Within r2SCAN+rVV10, the vanadium sulfide V5S8 [C2/m] is found to have a shear modulus G of 54 GPa and a Young's modulus of elasticity of 130 GPa.